DFT results

r²SCAN predicts that PaFe2Ga2C (protactinium iron gallium carbide) in P4/mmm has a ΔEf of -0.22 eV atom⁻¹.
r²SCAN predicts that BaReO4 (barium rhenium oxide) in Cmcm has a ΔEf of -2.32 eV atom⁻¹.
HSE predicts that Y6MoO12 (yttrium molybdenum oxide) in R-3 has a ΔEf of -3.38 eV atom⁻¹.
GGA-PBEsol predicts that the Ca-Mg-Cu-Al compound CaMgCu2Al2 in Cmmm has a ΔEf of -0.23 eV atom⁻¹.